| Crystal | Space group | System | Theory | Result |
|---|---|---|---|---|
| InBSb2 | #115 | - | DFT (PBEsol) | density of states within about 0.2 eV of the Fermi level 0.146 states/eV per atom; shear modulus (Hill average) 24.41 GPa; Young's modulus (Hill average) 64.84 GPa; elastic constant C11 88.81 GPa; elastic constant C12 52.00 GPa; elastic constant C13 46.52 GPa |
| HfNbPtSe6 | #156 | - | DFT (r2SCAN) | density of states within about 0.2 eV of the Fermi level 0.288 states/eV per atom |
| MgCdPt2In2 | #115 | -1% biaxial strain in the (001) plane | DFT-LDA | density of states within about 0.2 eV of the Fermi level 0.406 states/eV per atom |
| ZrCuAg2 | #119 | on the lattice of ZrAuAg2 | DFT (r2SCAN) | density of states within about 0.2 eV of the Fermi level 0.692 states/eV per atom; mean Fermi velocity 4.017 10⁵ m/s; Drude plasma energy (mean over directions) 4.350 eV; Drude plasma energy (in the basal plane) 4.697 eV; Drude plasma energy (along c) 3.554 eV; resistivity times mean free path, ρλ (mean over directions) 12.31 10⁻¹⁶ Ω m² |
| CuAl5 | #12 | - | DFT-LDA | density of states within about 0.2 eV of the Fermi level 0.369 states/eV per atom |
| TiAuZn4 | #191 | on the lattice of ZrAuZn4 | DFT (r2SCAN) | density of states within about 0.2 eV of the Fermi level 0.509 states/eV per atom; Drude plasma energy (mean over directions) 4.772 eV; Drude plasma energy (in the basal plane) 4.256 eV; Drude plasma energy (along c) 5.665 eV; resistivity times mean free path, ρλ (mean over directions) 11.99 10⁻¹⁶ Ω m²; resistivity times mean free path, ρλ (in the basal plane) 13.93 10⁻¹⁶ Ω m² |
| ordered Mo0.5W0.5Ge2 | #65 | at 3 GPa | DFT (PBEsol) | density of states within about 0.2 eV of the Fermi level 0.252 states/eV per atom |
| TiAu3 | #139 | - | hybrid DFT (HSE06) | density of states within about 0.2 eV of the Fermi level 0.604 states/eV per atom; mean Fermi velocity 4.528 10⁵ m/s |
| ordered CdSe0.5Te0.5 | #129 | - | DFT-LDA | density of states within about 0.2 eV of the Fermi level 0.387 states/eV per atom |
| BaPtGa | #187 | - | MGGAC | density of states within about 0.2 eV of the Fermi level 0.776 states/eV per atom; mean Fermi velocity 4.325 10⁵ m/s |
| Sn2AsTe | #166 | - | HISS | density of states within about 0.2 eV of the Fermi level 0.456 states/eV per atom |
| CaZr2Ru2 | #139 | - | HISS | density of states within about 0.2 eV of the Fermi level 0.444 states/eV per atom |